Computed values

triclinic Zn2Cu2Ge3I12 in P-1, triclinic, substitutional gallium on the germanium site / r²SCAN+rVV10, against HSE06's band edges / donor transition level below the conduction band minimum: 1.67 eV / acceptor level position above Ev: 1.05 eV / depth of the defect's deepest level from the nearer band edge: 1.05 eV
rhombohedral Zr2Hf5Ca3N10 in R-3m, rhombohedral / r²SCAN / E_form: -1.87 eV per atom